Computed values

formula  symmetry  theory  lowest zone-centre optic mode frequency (negative when imaginary) [cm⁻¹]
ZrTi2VN4  R-3m, no. 166  MACE-MPA-0 (machine-learned potential)  101.1
Pd3AuIn  Cmcm, no. 63  PET-OMat-S (machine-learned potential)  51.97
Nb2IrPdSi2  Pmc21, no. 26  DFT-PBEsol  102.3
TaCrGe  P-62m  DFT (r2SCAN)  87.25
Ti3TaRu4  P4/mmm, no. 123  PET-MAD-S 1.6 (machine-learned potential)  68.11
Sn2TeSe6  C2/m, no. 12  rVV10  43.37
Hf2Pt2InSb  I-42d, no. 122  DFT-PBEsol  96.59
Bi5Sb7  Cm, no. 8  DFT-PBEsol  40.99
Ca4BiTe2Br  I4/mmm, no. 139  DFT-PBEsol  48.70
Y2MnAsO8  I-4m2, no. 119  PET-OMat-S (machine-learned potential)  106.3
MgHf2O5  Cmcm, no. 63  MACE-MPA-0 (machine-learned potential)  61.39
Ga4Se3Te3  Cm, no. 8  PET-OMAD-S (machine-learned potential)  39.10